4H-SiC (P63mc), Sb on C's site, 4H polytype, hexagonal (h) C site, charge +1, no free-carrier scattering, averaged over directions | PBEsol (partly with r²SCAN force constants) + T-matrix and Boltzmann transport (remark: the same calculation in r2SCAN missed its lab check on dopants that give free carriers; the defect's scattering is probably a little low; rough, as it's largely extrapolated to long waves; from a small supercell, whose images affect the defect strongly) | lattice thermal conductivity at 300 K for a defect concentration of 1 × 10²¹ cm⁻³: 44.3 W m⁻¹ K⁻¹